{"formula": "NiAu2In", "sg": "P4/mmm", "xc": "PBEsol", "wavenumber of the lowest-lying optical phonon at the Brillouin zone centre (negative if imaginary) [cm-1]": 59.70, "phonon resistivity ρ_ph perpendicular to c at T = 300 K [micro-ohm cm]": 14.74, "phonon-induced electrical resistivity in the c direction at 300 K [micro-ohm cm]": 20.44, "electron-phonon coupling parameter": 0.375, "conduction-electron mean free path at 300 K [nm]": 6.142}
{"formula": "In4N3Sb", "sg": "Pm", "xc": "PBEsol", "wavenumber of the lowest-lying optical phonon at the Brillouin zone centre (negative if imaginary) [cm-1]": 44.20}
{"formula": "LaHF2", "sg": "R3m", "xc": "r2SCAN+D3(BJ)", "wavenumber of the lowest-lying optical phonon at the Brillouin zone centre (negative if imaginary) [cm-1]": 186.3}
{"formula": "FeCu2Al4", "sg": "I4/mmm", "xc": "PET-OMat-S (machine-learned potential)", "wavenumber of the lowest-lying optical phonon at the Brillouin zone centre (negative if imaginary) [cm-1]": 111.2}